First-principles data

- amorphous Si<sub>3</sub>N<sub>4</sub> with 4.3×10¹⁴ cm⁻² NH<sub>2</sub> and 4.3×10¹⁴ cm⁻² NH, dicarbonyl(cyclopentadienyl)(ethyl)ruthenium adsorbed, lateral cell area: 1.16 nm²: transition-state theory on ωB97M-V//r2SCAN+rVV10 (remark: not checked against measurements; one patch of a glass that a learned potential made; the slab has a lower form) activation energy for molecular desorption from the Arrhenius equation at 250 °C 0.76 eV, lg(k<sub>des</sub>/s⁻¹), molecular desorption, T = 150 °C 8.6, lg(k<sub>des</sub>/s⁻¹), molecular desorption, T = 250 °C 10.4, lg(k<sub>des</sub>/s⁻¹), molecular desorption, T = 350 °C 11.5, lg(k<sub>des</sub>/s⁻¹), molecular desorption, T = 450 °C 12.3
- TiN(111) capped by 1 ML O in the next-layer N positions, with one in three O bearing H, HfCl4 adsorbed on a full inhibitor layer of trimethoxy(propyl)silane (bound by Si(nPr)(OMe)3 + H* → SiC5H13O2* + CH4O; 1.8 per nm²), lateral cell area: 1.62 nm²: transition-state theory on rev-vdW-DF2//r2SCAN+rVV10 (remark: not checked against measurements; with estimated vibrations) activation energy for molecular desorption from the Arrhenius equation at 250 °C 0.38 eV, lg(k<sub>des</sub>/s⁻¹), molecular desorption, T = 150 °C 11.9, lg(k<sub>des</sub>/s⁻¹), molecular desorption, T = 250 °C 12.8